At the DFT-HSE06 level, SrPdIrAl5 in Imm2 shows a formation energy from the elements of -0.7 eV/atom. At the DFT-r2SCAN level, LaNi2In in Amm2 shows a formation energy from the elements of -0.3 eV/atom. At the DFT-HSE06 level, Cr3Cu7 in C2/m (remark: not the ground state; doubtful: it includes the strain energy of another functional's geometry) shows a formation energy from the elements of 0.4 eV/atom. At the DFT-PBEsol level, La2Co2Ga in R-3m shows a formation energy from the elements of -0.2 eV/atom. According to DFT-PBEsol, MoAu3 in I4/mmm has a formation energy from the elements of 0.3 eV/atom. At the MS-PBEl level, KBi2NbO6 in C2/m (remark: doubtful: it includes the strain energy of another functional's geometry) shows a formation energy from the elements of -1.7 eV/atom. At the DFT-PBEsol level, La4Al3Ga in C2/m shows a formation energy from the elements of -0.4 eV/atom. According to PET-OMat-S (machine-learned potential), NiAg3 in P4/nmm has a formation energy from the elements of 0.1 eV/atom. According to r2SCAN+D3(BJ), SiSSe in I-4m2 has a formation energy from the elements of -0.6 eV/atom. At the DFT-PBEsol level, Co3Pd2Si5 in C2/m shows a formation energy from the elements of -0.5 eV/atom. According to DFT-r2SCAN, TiNi5Cu10 in Cmmm has a formation energy from the elements of 0.0 eV/atom. At the LAK level, LiIr2AgO6 in R3 (remark: doubtful: it includes the strain energy of another functional's geometry) shows a formation energy from the elements of -0.9 eV/atom.